Calculated properties

Task: estimate the DFT-HSE06 result for Y₄Cu₄Se₃STe₄ (space group Pm, No. 6).
Answer: mean Cu-site bond distance (CN = 7) 2.777 Å